Task: estimate the r²SCAN result for an O atom (bonded to 2 In and 2 Zn; 3.19 Å from the defect) at an O vacancy (charge 0; the missing O was bonded to 2 In and 2 Zn; nearest metals In at 1.5 Å, Zn at 2.3 Å, In at 2.3 Å, Zn at 3.3 Å and Ga at 3.4 Å) in amorphous InGaZnO4 of low density (5.24 g/cm³) (remark: such values missed their lab check; a learned potential made the glass).
Answer: NQCC C_Q for ¹⁷O -2.02 MHz and quadrupolar asymmetry 0.34